the elementary step CH3CHC(O)CHC* + O* → CH2CHC(O)CHC* + OH* on Ru(0001) was studied in optB88-vdW//rev-vdW-DF2 (remark: the same calculation in rev-vdW-DF2 missed its lab check), where its transition-state energy relative to the separately adsorbed reactants equals 1.42 eV. the elementary step CCHCHCHCCH2CH2CO* + O* → CCHCHCHCCHCH2CO* + OH* on Rh(211) was studied in optB88-vdW//rev-vdW-DF2 (remark: the same calculation in rev-vdW-DF2 missed its lab check), where its transition-state energy relative to the separately adsorbed reactants equals 1.38 eV. Within optB88-vdW//rev-vdW-DF2, the reaction of adsorbed acac with adsorbed O to give adsorbed CH3C(O)CC(CH3)O and OH on Mo(110) (acac: acetylacetonate) (remark: the same calculation in rev-vdW-DF2 missed its lab check) is found to have a transition-state energy relative to the separately adsorbed reactants of 1.69 eV. the reaction Ir(cod)* + O* → Ir(cyclo[CCH2CH2CHCHCH2CH2CH])* + OH* on Ir(111) (cod: 1,5-cyclooctadiene) was studied in rev-vdW-DF2 (remark: this method missed its lab check), where its transition-state energy relative to the separately adsorbed reactants equals 1.38 eV. the reaction TiHF3* + H* → TiF3* + H2* on Al-terminated Al3Ti(110) was studied in rev-vdW-DF2 (remark: this method missed its lab check; the saddle is only one stage's, and another may be higher; DFT didn't follow the whole path), where its transition-state energy relative to the separately adsorbed reactants equals 0.87 eV. Within optB88-vdW//rev-vdW-DF2, the surface reaction AlH(CH3)2F* + TiF3* → Al(CH3)2F* + TiHF3* on the Al-terminated γ-TiAl(110) surface (remark: the same calculation in rev-vdW-DF2 missed its lab check; a lower minimum lies just before the saddle; the top lies below the separated reactants or products) is found to have a transition-state energy relative to the separately adsorbed reactants of -0.15 eV.